DFT results

HSE06+D3(BJ) predicts that triclinic Zr3S2Te2Se2 [P1, #1] (P1 configuration, 60% heteroatomic pairs) (remark: doubtful: it includes the strain energy of another functional's geometry) has an energy relative to the P1 order with 67% unlike pairs of 0.872 meV/atom.